At the r2SCAN ΔSCF level, S on Ge's site next to Sn on Ge's site in diamond-cubic Ge in Fd-3m (at the measured lattice, charge +2, atom: Sn with 3 Ge at 2.59 Å and 1 S at 2.65 Å, part of the defect) (remark: such values missed their lab check, which had only other elements; one k-point can split like atoms by about 0.3 eV) shows an initial-state term of ΔE_B(Sn 3d) (reference: Sn on the Ge site, defect charge 0) of 1.02 eV.